Calculated properties

compound	symmetry	case	theory	remark	result
zinc-blende silicon carbide	-	C vacancy, net charge +2 e	HSE06	from a small supercell, whose images affect the defect strongly; a lower structure may have been missed; this charge state may not be the stable one	vacancy–Si distance (4 nearest Si atoms) 2.00 angstrom
α-In2Se3-like monolayer Ga2Se3	-	at +1% biaxial strain, in a form with sixfold metals and the middle anion moved along a lattice vector, on the polar form's lattice	r²SCAN	not checked against measurements	ΔE relative to the polar phase -4.32 meV per 5-atom cell
α-phase Al2O3(0001) surface after hydroxylation, with an areal density of bridging OH of 15.3 nm⁻²	-	reaction O-H* + O-SiCl3* → (O)2SiCl2* + HCl (later ligand exchange; following O-H* + SiCl4 → O-SiCl3* + HCl; the grafted Si is bonded to one O of the surface), A = 1.37 nm² per surface cell	transition-state theory on ωB97M-V//r²SCAN+rVV10	r2SCAN+rVV10 missed its lab check on barriers; the products lie above the transition state	log10 of k in 1/s for the activated step at a temperature of 100 °C 3.3; log10 of k in 1/s for the activated step at a temperature of 200 °C 5.1; log10 of k in 1/s for the activated step at a temperature of 300 °C 6.3; log10 of k in 1/s for the activated step at a temperature of 400 °C 7.1
iridium	Fm-3m	tensile loading in the [111] direction, uniaxial stress state	r²SCAN	not checked against measurements; in r2SCAN an instability sets in before the peak	critical engineering strain εc at peak tensile stress 17.5 %
rhombohedral YOF	R-3m	P on O's site	r²SCAN with HSE06 band edges	this method missed its lab check on levels	zero-phonon energy for electron capture at a centre of charge 0 3.36 eV; Franck–Condon shift for electron capture at charge 0 0.98 eV; avg. phonon energy (e⁻ capture at q = 0) 52 meV; lower-bound Huang-Rhys factor for capture of an electron by the defect with charge 0 19.0; classical nonradiative multiphonon (NMP) barrier for electron capture in charge state 0 1.44 eV; free-to-bound emission linewidth at 300 K (electron capture in charge state 0) 0.61 eV
hcp ruthenium	P6_3/mmc	point defect Ge_Ru	r²SCAN	the same calculation in PBEsol missed its lab check	algebraically smallest eigenvalue of Pij, the elastic dipole tensor (positive if the crystal expands) 0.9 eV; intermediate eigenvalue of the elastic dipole tensor (positive for lattice expansion) 0.9 eV; largest eigenvalue of the defect force-dipole tensor (positive when the defect expands the lattice) 3.9 eV
unsupported (100) nanosheet comprising 2 cationic layers of orthorhombic Pca21-HfO2	-	polar axis ∥ c, uncapped, with in-plane lattice relaxation, areas quoted as cut	r²SCAN+rVV10	not checked against measurements; the film left that phase as it relaxed, and what it became depends on the search	lower principal in-plane strain from the bulk's lattice (positive if tensile) -8.62 %; higher principal in-plane strain from the bulk's lattice (positive if tensile) 9.98 %; energy gained by relaxing the in-plane lattice 477.8 meV per cation
reaction Ti(CH3CH(CH3)O)2* + H* → Ti(CH3CH(CH3)O)* + CH3CH(CH3)OH* on Al-terminated Al3Ti(110)	-	-	harmonic transition-state theory on RPBE//rev-vdW-DF2	the saddle is only one stage's, and another may be higher; DFT didn't follow the whole path	log10(kf/s⁻¹) at 200 °C, per site at unit coverages -7.6; log10(kf/s⁻¹) at 300 °C, per site at unit coverages -3.9; log10(kf/s⁻¹) at 400 °C, per site at unit coverages -1.4; log10 of the reverse rate coefficient in s⁻¹ per surface site at 300 °C, for unit coverages of the reacting species 4.8